Calculated properties

Formula & Space group & System & Method & Mean atomic volume [A^3/atom] \\
\hline
CoPdAu$_2$In & No. 156 & - & DFT (PBEsol) & 17.5 \\
BaAl$_2$NbO$_6$ & No. 121 & at a pressure of 2 GPa & CHGNet 0.3.0 (machine-learned potential) & 11.0 \\